DFT results

When GaCaAs (space group Cmcm, No. 63) is calculated with r2SCAN, the 4s-projected electron count per Ga site in the occupied bands is 1.1, the occupied Ga 4s band center relative to the Fermi level is -7.19 eV, the 4p-projected electron count per Ga site in the occupied bands is 2.1, the 4s-projected electron count per As site in the occupied bands is 1.6, the occupied As 4s band center relative to the Fermi level is -11.23 eV and the 4p-projected electron count per As site in the occupied bands is 4.4.